DFT-PBEsol run on FeAgS₂O₈ (#12), point defect Ti(Fe), substituted fraction x = 1/4 (remark: not the ground state) finished: net spin moment of the cell = 14 μB, largest spin moment on one atom = 3.790 μB
r²SCAN+rVV10 run on tetragonal zircon bismuth vanadate (#141), point defect Cr(V), substituted fraction x = 1/6 finished: net spin moment of the cell = 1 μB, largest spin moment on one atom = 0.916 μB
DFT-r2SCAN run on AlCo₅ (#189), point defect V(Co) (q = 0) (next to 3 Al and 9 Co), 36 atoms/cell (remark: doubtful) finished: net spin moment of the cell = 47.94 μB
rVV10 run on ScSb₃Se₆ (#8), point defect V(Sb) (q = 0) (site 1 of 3), 30 atoms/cell (remark: doubtful: the moment doesn't fit the electron count, so bands are partly filled on this k-mesh) finished: net spin moment of the cell = 0.533 μB, largest spin moment on one atom = 0.047 μB
B1WC run on zinc-blende ZnS (F-43m), Co substituting for Zn, 1 in 27 finished: net spin moment of the cell = 3 μB, largest spin moment on one atom = 2.409 μB
DFT-PBEsol run on Cd3SeTe2 (C222), As substituting for Te (site 2 of 3), 12.5% As (remark: doubtful) finished: net spin moment of the cell = 0.221 μB, largest spin moment on one atom = 0.057 μB
DFT-r2SCAN run on SnCdCu₂Te₄ (#121), point defect Co(Cu), substituted fraction x = 1/8 (remark: doubtful: the moment doesn't fit the electron count, so bands are partly filled on this k-mesh) finished: net spin moment of the cell = 2.37 μB, largest spin moment on one atom = 2.154 μB
r²SCAN+rVV10 run on CoSrAsO₆ (#149), point defect Coᵢ (q = 0), 27 atoms/cell finished: net spin moment of the cell = 3 μB, largest spin moment on one atom = 0.762 μB
DFT (LDA) run on lead chloride (#225), point defect Clᵢ (q = 0), 24 atoms/cell (remark: doubtful) finished: net spin moment of the cell = 0.000 μB, largest spin moment on one atom = 0.000 μB
DFT-PBEsol run on Li2TeI6, neutral Li vacancy in a sheet, 63-atom cell finished: net spin moment of the cell = 1 μB, largest spin moment on one atom = 0.079 μB
DFT (LDA) run on potassium tetrafluoropalladate(II) (#123), point defect V(Pd) (q = 0), 28 atoms/cell (remark: doubtful: the moment doesn't fit the electron count, so bands are partly filled on this k-mesh) finished: net spin moment of the cell = 0.729 μB, largest spin moment on one atom = 0.185 μB
DFT-HSE06 run on vanadyl molybdate (#85), point defect Au(Mo), substituted fraction x = 1/4 finished: net spin moment of the cell = 1 μB, largest spin moment on one atom = 0.595 μB